Calculated properties

crystal & symmetry & case & functional & result \\
\hline
VCr & Pm-3m & - & BLYP & density of electronic states g(E) within roughly 0.4 eV on either side of the Fermi level 0.984 states/eV per atom \\
Li4SSe & R-3m & P substituting for S, 1 in 4 & GGA-PBE & unit-cell edge length a 4.174 Å; unit cell dimension c 20.22 Å; mean dopant-site bond length (CN = 8) 2.547 Å; ΔV$_{atom}$/V$_{atom}$ 1.339 % \\